{"formula": "Ag2CdGeS4", "sg": "I-42m", "case": "+2% uniaxial strain along [100]", "xc": "PBEsol", "remark": "without LO-TO splitting", "highest-frequency Γ mode without LO–TO splitting [1/cm]": 361}
{"formula": "ZrSe2Br2", "sg": "C2/m", "case": "biaxially strained by -3.6% in the (001) plane, cell otherwise fixed", "xc": "HSE06+D3", "remark": "without LO-TO splitting", "highest-frequency Γ mode without LO–TO splitting [1/cm]": 339}
{"formula": "lead orthosilicate", "sg": "I4/mmm", "xc": "HSE06", "remark": "without LO-TO splitting", "highest-frequency Γ mode without LO–TO splitting [1/cm]": 718}
{"formula": "lutetium tantalate", "sg": "Cmc21", "xc": "SevenNet-l3i5 (machine-learned potential)", "remark": "without LO-TO splitting", "highest-frequency Γ mode without LO–TO splitting [1/cm]": 921}
{"formula": "cubic titanium(III) fluoride", "xc": "optB88-vdW", "remark": "without LO-TO splitting", "highest-frequency Γ mode without LO–TO splitting [1/cm]": 545}
{"formula": "TeO3", "sg": "R-3c", "case": "-1% biaxial strain in the (0001) plane", "xc": "r2SCAN", "remark": "without LO-TO splitting", "highest-frequency Γ mode without LO–TO splitting [1/cm]": 862}
{"formula": "TiSn3S6Se2", "sg": "C2/m", "xc": "PBEsol", "remark": "without LO-TO splitting", "highest-frequency Γ mode without LO–TO splitting [1/cm]": 326}
{"formula": "NbNi", "sg": "P4/nmm", "xc": "PBEsol", "remark": "without LO-TO splitting", "highest-frequency Γ mode without LO–TO splitting [1/cm]": 251}